Q: What does r2SCAN molecular dynamics give for the recoil ejection of MoO from the surface of monolayer of MoS2, then modified (S replaced by O: 2.9 per nm²) (kick along the outward normal to the group MoO as a whole with ligands that it shared with its neighbours, which has 4 Mo-S, 1 Mo-O and 2 O-Mo bonds to the surface and whose Mo lies 1.66 Å below the highest atom, 1.40 nm² cell at 0 K) (remark: not checked against measurements)?
A: The residual outward E$_{trans}$ of escaped MoO$_2$ (est., E$_{recoil}$ = 19.29 eV) is 0.88 eV and the residual outward E$_{trans}$ of escaped MoO$_2$ (est., E$_{recoil}$ = 21.84 eV) is 3.84 eV.